Formula & Space group & System & Functional & Remark & Result \\
\hline
S3 Sc6 Se2(010) slab & C2/m & 5.5 Å film & DFT-PBEsol & - & D(E) averaged from about 0.2 eV below to about 0.2 eV above E_F 0.890 states/eV per atom \\
Ga2 S2 Te1 & I4₁md & Bi-on-Te substitution (Bi_Te), 1 in 8 & BEEF-vdW & doubtful: it includes the strain energy of another functional's geometry & ΔE_sub 1.12 eV \\
Ba2 O1 P2 Sr2 & I4/mmm & - & SevenNet-0 (machine-learned potential) & - & ΔH_f -1.59 eV/atom \\
Cu1 Rh3(100) slab & I4/mmm & 3.7 Å film & DFT-r2SCAN & - & surface energy σ 2.33 J/m² \\
Ag1 Ti2 & I4/mmm & Li-on-Ag substitution (Li_Ag), 1 in 9 & DFT-r2SCAN & - & ΔE_sub 0.47 eV \\
In3 La9 N2 & P3̄m1 & - & MS0 & - & D(E) averaged from about 0.4 eV below to about 0.4 eV above E_F 0.803 states/eV per atom \\
Hf2VZn & P4/mmm & (110) surface, 16.2 Å film & DFT-r2SCAN & doubtful & surface energy σ 1.31 J/m² \\
Al2 Ta1 Ti1 & P4/mmm & neutral Ta vacancy defect (Vac_Ta), 32-atom cell, from the pure elements & DFT-PBEsol & - & formation enthalpy 1.41 eV \\
Ag3 Pt2 & P2/m & neutral interstitial C (Cᵢ), 40-atom cell & HISS & - & D(E) averaged from about 0.4 eV below to about 0.4 eV above E_F 0.276 states/eV per atom \\
Mo4 Nb1 W1(010) slab & Cmm2 & 6.7 Å film & HSE12s+SOC & - & D(E) averaged from about 0.2 eV below to about 0.2 eV above E_F 0.680 states/eV per atom \\
Cl1 Sb1 Se1 & R3̄m & 2D slab, 2 layers & HSE06+BSE & - & E_B of the lowest-lying direct exciton 0.391 eV; energy of the first bright exciton 1.960 eV \\
In3 S2 Se2(010) slab & C2/m & 3.9 Å film & DFT-HSE06 & - & D(E) averaged from about 0.2 eV below to about 0.2 eV above E_F 0.611 states/eV per atom \\